Task: estimate the PBEsol result for MgZnSn2O6 (R3) (+1.5% biaxial strain in the (0001) plane, other dimensions held).
Answer: calculated VBM–CBM gap 1.8 eV

Q: What does SCAN give for trigonal HfZr2S6 (P-3m1) (ε_biax = -3.6% in the (10-10) plane)?
A: The calculated VBM–CBM gap is 0.0 eV.

Task: estimate the LDA result for monoclinic ordered MoSe1.75Te0.25 (Pm) (ε_biax = +3% in the (001) plane).
Answer: calculated VBM–CBM gap 0.5 eV

Q: What does r2SCAN+rVV10 give for orthorhombic ordered Hf0.5Ti0.5Ge (Cmmm) (uniaxial strain ε = +3% along [010])?
A: The calculated VBM–CBM gap is 0.0 eV.